DFT results

| compound | symmetry | case | functional | remark | result |
|---|---|---|---|---|---|
| RhSi | Pnma, no. 62 | C bound to the Rh vacancy, C coordination: 4 Si + 1 Rh, off-lattice host Si | r2SCAN | - | nearest C–Si separation 1.87 angstrom; nearest C–Rh separation 2.25 angstrom; C–vacancy distance (vacancy on the nearest ideal Rh site) 0.99 angstrom; distance from C to the nearest Si vacancy 3.2 angstrom |
| H_i defect in amorphous In-Ga-Zn oxide, cation ratio In:Ga:Zn = 2:1:1 | - | sample-averaged, Fermi level at the conduction band minimum (n-type limit), ½H2 reference | r2SCAN | a learned potential made the glass; the activation energy is too high, to judge by measurements | ΔEf(min) + ΔEm(long-range) for charge state +1 -0.12 eV |
| Ge(111), with one H on each top Ge atom | - | etch step (*Ge)GeH2Cl + HF(g) + H2O(g) → *GeH + GeH2ClF(g) + H2O(g) (HF breaking the last Ge-Ge back bond, with H2O as the proton's relay), 1.25 nm² cell | HSE06-D3(BJ)//r2SCAN+rVV10 with a ωB97M-V cluster correction | not checked against measurements | E_coads (both molecules before reaction, negative when bound) -0.71 eV; reaction energy from separated reactants to separated products 0.17 eV; reaction energy ΔEr (free reactants to adsorbed products, desorption excluded) -0.42 eV; energy to remove the two co-adsorbed product molecules to the gas phase 0.59 eV |
| beta-Si3N4 | - | As_N, N(6h) site, q = 0, As relaxed off-center | PBEsol (partly with r2SCAN force constants) + T-matrix | not checked against measurements; this method makes the pure crystal's conductivity far too high | f_res,min from the phonon scattering phase shifts, sharp or broad resonance 3.2 THz |
| the gas-phase dissociative ionization e⁻ + MnCp(CO)2(PF3) → MnCp(CO)(PF3) + CO⁺ + 2 e⁻ | - | - | PBE0-D3(BJ)//ωB97X-D3(BJ) | not checked against measurements; the double hybrid and the other functionals disagree; a ground state's spin is unsure | 0 K thermochemical limit for the reaction 16.12 eV |
| amorphous Ga-Zn mixed oxide with a molar Ga-to-Zn ratio of 1:2 | - | O atom (bonded to 1 Ga and 3 Zn; to 1 Ga and 2 Zn without the defect; 2.71 Å from the defect) at an O vacancy (charge 0; the missing O was bonded to 4 Zn; nearest metals Zn at 1.5 Å, Zn at 1.6 Å, Zn at 1.9 Å, Zn at 2.2 Å and Zn at 3.1 Å) | HSE06 on r2SCAN geometries | such values missed their lab check; a learned potential made the glass | oxygen-17 quadrupolar coupling C_Q -3.48 MHz |
| the gas-phase dissociative ionization e⁻ + InH(NMe2)2 → InH(NMe2) + NMe2⁺ (rearranged) + 2 e⁻ | - | - | B2GP-PLYP-D3(BJ)//ωB97X-D3(BJ) | not checked against measurements | 0 K thermochemical limit for the reaction 8.24 eV |
| monoclinic HfO2 | P21/c, no. 14 | S_O-F_i associate, charge 0, spin 1/2, on the O site with 3 Hf at a mean 2.08 Å, about C1 symmetry, nucleus: Hf with 7 O at 2.04 to 2.24 Å, 4.08 Å from the atom with the most spin | DD-PBE0 on HSE06 geometries | this charge is never the stable one | net spin within the atom's Voronoi cell 0.007 electrons |
| interstitial hydrogen in amorphous tin zinc oxide (Sn:Zn = 2:1) | - | H attached to Sn (1.80 Å) and a second Sn (2.00 Å), 2.37 Å from the closest O, charge state q = -1 | r2SCAN | a learned potential made the glass; this method's wavenumbers just missed their lab check | highest harmonic vibrational frequency of H 1700 cm⁻¹; q_Bader(H) -0.47 e |
| the gas-phase ligand exchange RuCl2(CO)3 + Zn(C2H5)2 → Ru(C2H5)Cl(CO)3 + Zn(C2H5)Cl | - | - | r2SCAN-D4//ωB97X-D3(BJ) | not checked against measurements | enthalpy change from reactants to products at 298 K -104.9 kJ/mol |
| acid dissociation [Cr(C6H6O7)(H2O)4]⁺(aq) ⇌ [Cr(C6H5O7)(H2O)3](aq) + H2O + H⁺(aq) | - | ligand, in any protonation state: citrate | PBE0-D3(BJ)/SMD//B3LYP-D4 with no outer waters and a literature proton hydration energy | the same calculation in ωB97M-V/SMD missed its lab check; the method's mean absolute error on like measurements is 4.1 log units | acid dissociation exponent at 25 °C -4.4 |
| cubic Y2O3 | Ia-3, no. 206 | Al_Y-N_O associate, charge 0, spin 1/2, on the Y site with 6 O at a mean 2.28 Å, about C1 symmetry, nucleus: Y with 5 O at 2.17 to 2.36 Å and 1 N at 2.56 Å, 2.56 Å from the atom with the most spin | PBEsol on HSE06 geometries | the isotropic part lacks core polarization | isotropic HFCC of ⁸⁹Y -7.55 MHz; anisotropic ⁸⁹Y hyperfine parameter b (A∥ = a + 2b) -3.52 MHz |
| 4H-SiC | P63mc | Mg on Si's site next to vanadium (V, which isn't a vacancy) on Si's site, 4H polytype, charge -1, on the Si site with 4 C at 1.88 to 1.89 Å and the Si site with 4 C at 1.89 to 1.90 Å, atom: C with 1 V at 1.82 Å, 2 Si at 1.86 Å and 1 Mg at 2.14 Å, 1.8 Å from the defect | HSE06 ΔSCF on r2SCAN geometries | such values missed their lab check | ΔEB(C 1s) relative to the same site in the perfect lattice -0.87 eV; C 1s BE shift referenced to the mean over C sites in the pristine host -0.90 eV |
| a-InGaZnO (In:Ga:Zn = 2:1:2) | - | O atom (bonded to 1 In and 3 Zn at 1.96 to 2.16 Å), quenched structure 6, no defects | r2SCAN with semicore states | such values missed their lab check; a learned potential made the glass | oxygen-17 quadrupolar coupling C_Q 3.27 MHz |
| hydroxylated α-cristobalite SiO2(101) (single silanols, 4.9 OH/nm²) | - | band of the symmetric Mo-Cl stretch of Cl bonded to Mo (one mode per cell) at the reacting site before the step O-MoCl4* + H2S → O-MoCl3(SH)* + HCl (earlier: MoCl5 binds at O-H and loses Cl as HCl), cell covering 1.6 square nanometres | rev-vdW-DF2 | not checked against measurements | per-cell infrared absorption intensity for light polarized normal to the surface 15 km/mol |
| interstitially incorporated Au in amorphous InGaZnO4 | - | charge state +2, EF at midgap, averaged over the lowest-energy site of each cell | PBEsol on r2SCAN geometries | not checked against measurements; a learned potential made the glass; charge or spin leaves the guest in some cells; this method may prefer other sites | solution energy with respect to elemental bulk Au 0.80 eV; formation energy with μ_Au set to the energy of an isolated Au atom -2.94 eV |
| H-passivated 2×1 Si(100) surface with each dimer atom capped by a single H | - | one impact of a neutral 50 eV Ar atom, incident at 75° from the normal, on a line that passes 1.98 Å from H 1.4 Å above the top and 1.01 Å from H 1.4 Å above the top, slab at 0 K | r2SCAN molecular dynamics | one trajectory, not a mean | kinetic energy of the retained atoms at the end of the 297 fs run 5.57 eV; rise in the system's potential energy when the run ends at 297 fs 11.93 eV; dissipated energy E_diss from damping that mimics the surrounding solid (end of run, 297 fs) 1.92 eV |
| transition state for the gas-phase ligand-exchange reaction HfH3F + SiH4 → HfH4 + SiH3F | - | singlet reaction channel | ωB97X-D3(BJ) | - | length of the breaking Hf–F bond 2.12 angstrom; Mayer bond order for the Hf-F bond being cleaved 0.43; length of the breaking Si–H bond 1.73 angstrom; Mayer bond order for the Si-H bond being cleaved 0.47; length of the developing hafnium–hydrogen bond 1.94 angstrom; Mayer bond order (MBO) of the Hf–H bond being formed 0.48 |
| hydroxylated anatase TiO2(001), with 4.7 terminal OH per nm² | - | reaction O-H* + Si2Cl6 → O-Si(SiCl3)Cl2* + HCl (first ligand exchange; SiCl3 = trichlorosilyl), 1.28 nm² cell | RPBE//r2SCAN+rVV10 | not checked against measurements; other bonds change too | reaction energy from separated reactants to separated products 0.66 eV; E(adsorbed products) − E(separated reactants), before desorption 1.12 eV; desorption energy of the gaseous product -0.46 eV |
| O-deficient, N-doped tetragonal ZrO2 (P42/nmc) with 3.12% N on anion sites and 1.56% compensating vacancies on O sites | - | epitaxially matched to polar-phase (001) at 0% in-plane biaxial strain, oriented to minimize its own energy, Zr32O61N2 cell | PBEsol | the same calculation in r2SCAN+rVV10 missed its lab check | energy relative to the polar o-phase (Pca2_1) film 21.4 meV per formula unit |
| HfZrO4 | Pc | Ga on Hf's site next to interstitial H, polar orthorhombic phase, Hf and Zr in alternate (001) planes, charge -1, spin 1/2, about C1 symmetry, nucleus: Zr with 7 O at 2.03 to 2.28 Å, 3.28 Å from the atom with the most spin | HSE06 | this charge is never the stable one; the isotropic part lacks core polarization | axial hyperfine parameter b of ⁹¹Zr (defined by A∥ = a + 2b) -0.47 MHz |
| Mo2C | Pbcn, no. 60 | diffusion of interstitial silicon, setting with a shortest and b longest | r2SCAN | - | net Bader charge of the Si atom in the transition state 0.83 e; local magnetic moment on Si in the transition state 0 Bohr magnetons; relaxation volume at the saddle point 14.6 Å3; minimum Si-Mo distance at the transition state 2.18 angstrom; minimum Si-C distance at the transition state 2.21 angstrom |
| Ru | P63/mmc, no. 194 | Nb randomly substituted for Ru, defect-to-lattice-site ratio 6.2:100, frozen ions, orientationally averaged | LDA + Kubo-Greenwood on PBEsol geometries | - | ρ_res 15.9 uOhm cm; residual resistivity per unit defect concentration 2.5 μΩ cm per % of sites |
| (V_O + 2H) defect near the interface of Al2O3 with the GaN(0001) substrate | - | 1.1 Å into amorphous Al2O3 from interface 1 (Ga face, (0001), of GaN) | r2SCAN | one site in one model; a metastable level in HSE06; the same calculation in HSE06 missed its lab check | ε(+1/0) − E_VBM, GaN 0.81 eV |